Calculated properties

Formula & Space group & System & Functional & Remark & Result \\
\hline
ZrIr$_7$ & #225 & - & rVV10 & - & density of states within about 0.2 eV of the Fermi energy 0.802 states/eV per atom \\
LaAu5 & P4/mmm & - & DFT-PBEsol & without LO-TO splitting & highest-frequency Γ mode without LO–TO splitting 132 cm⁻¹ \\
AlNbO$_4$ (aluminium niobate) & #14 & - & DFT-PBEsol & - & bulk modulus K 217 GPa \\
In$_2$GaP$_2$Sb & #119 & at 1 GPa & hybrid DFT (HSE06) & - & calculated direct band gap 0.869 eV \\
AgTlSnClF$_5$ & #1 & - & DFT-PBEsol & - & formation energy from the elements -1.8 eV/atom \\
Ga6P2As3Sb & P-4m2 & - & hybrid DFT (HSE06) & without LO-TO splitting & highest-frequency Γ mode without LO–TO splitting 364 cm⁻¹ \\
Sr$_4$PBiO & #107 & - & DFT (LDA) & doubtful: the k-mesh, or the interpolation on it, may be too coarse & mean high-frequency relative permittivity 9.443 \\
Mg2Cd4TeSSe4 & C2/m & - & PET-MAD-S 1.6 (machine-learned potential) & - & G$_H$ 32.63 GPa; aggregate Young's modulus Y (VRH) 83.49 GPa; maximum zone-centre vibrational frequency of the computational cell 227.8 cm⁻¹; Poisson's ratio (Hill) 0.279; longitudinal sound velocity v$_l$ (polycrystalline) 4.230 km/s; v$_t$ (polycrystal) 2.341 km/s \\
Na$_2$LiAg$_3$C$_6$ & #155 & +2.25% uniaxial deformation along [11$\bar{2}$0], cell otherwise fixed & PBEsol+D3 & - & energy difference ΔE with respect to the unstrained lattice 0.881 meV per atom; uniaxial tensile stress (negative in compression) 0.654 GPa \\
NbCdBr$_4$ & #12 & - & rVV10 & doubtful: it relaxed to a cell whose proportions differ from the given one's by over 8% & calculated band gap 0.0 eV \\
Mg$_5$TeSe$_4$ & #71 & - & DFT (r2SCAN) & doubtful & effective mass of electrons 0.30 m_e \\
ScAlTe3 & P21/m & - & DFT (r2SCAN) & doubtful & effective mass of electrons 0.42 m_e \\